Crystal & Space group & System & Theory & Remark & log10 of the phosphorus solubility (atoms per host atom) at 100 °C & log10 of the phosphorus solubility (atoms per host atom) at 400 °C & log10 of the phosphorus solubility (atoms per host atom) at 800 °C \\
\hline
TiAlN$_{2}$ & I4$_{1}$/amd & phosphorus interstitial ($\mathrm{P_{i}}$), kick-out configuration with P on the N site, in equilibrium with 1 bar PH$_{3}$ and 1 bar H$_{2}$, provided no compound precipitates & r2SCAN+rVV10 on rescaled r2SCAN geometries & not checked against measurements; the small cell strains the interstitial, raising its energy & -101.0 & -55.8 & -34.7 \\